Task: estimate the r2SCAN+U+rVV10 result for CaMn2Si4O12 [P-1, No. 2].
Answer: exfoliation energy per unit area without the van der Waals term 3.5 meV Å⁻²

Q: What does r2SCAN+rVV10 give for Ca2NiO3Br [P4/nmm, No. 129]?
A: The exfoliation energy per unit area without the van der Waals term is 3.4 meV Å⁻².